DFT results

PET-OMAD-S (machine-learned potential) gives V2Cu2MgBaO8 (space group P-3) an isotropic shear modulus μ (Hill approximation) of 40.62 GPa, an E_Hill of 108.3 GPa, an elastic tensor component C11 of 178.6 GPa, an elastic tensor component C12 of 101.3 GPa, an elastic tensor component C13 of 71.36 GPa and an elastic tensor component C33 of 144.2 GPa.
HSE06 gives Lu3Zr2N4 (space group P-3m1) a density of states N(E) averaged over approximately EF ± 0.2 eV of 0.310 states/eV per atom.
r2SCAN gives Cu3Sc2InO6 (copper scandium indium oxide) (space group C2/m) a density ρ of 5.163 g/cm3, an average nearest-neighbor distance of 1.910 Å, an a of 5.639 Å, a lattice parameter b of 9.770 Å, a cell parameter along the c axis of 6.035 Å and a β (conventional cell) of 108.1 degrees.
PBEsol predicts that Hf2CS (space group R3m) has an isotropic shear modulus μ (Hill approximation) of 137.8 GPa, an E_Hill of 332.9 GPa, an elastic tensor component C11 of 352.1 GPa, an elastic tensor component C12 of 88.43 GPa, an elastic tensor component C13 of 118.0 GPa and an elastic tensor component C33 of 360.7 GPa.
PET-OMat-S (machine-learned potential) gives intermetallic TiMoCu (space group P4/nmm) (remark: without LO-TO splitting) a top zone-centre optical mode of 283 cm-1.
PBEsol gives Rb2Ca2SbBi (space group P4mm) (+3% uniaxial strain along [100]) a cell volume per atom of 41 Å^3/atom.
HSE06 predicts that K5CuO4 (space group C2/m) has a computed lowest direct bandgap of 2.569 eV.
r2SCAN predicts that La4Al3GaO12 (space group P-1) (remark: doubtful) has a hole effective mass mh* harmonically averaged over directions of 1.564 m_0.
Experiment gives BaO (rocksalt, Fm-3m) a static permittivity of 34. PBEsol gives BaO (space group P63mc) a static dielectric constant κ of 21.
MACE-MPA-0 (machine-learned potential) predicts that TlAsS2 (space group R3m) has a ΔEf of -0.2 eV/atom.
r2SCAN gives Mn3Be3Se4Te2 (space group P3m1) (remark: not the ground state) a computed band gap of 0.0 eV.
r2SCAN gives In2Te (indium telluride) (space group R-3m) (at 2 GPa) a cell volume per atom of 29 Å^3/atom.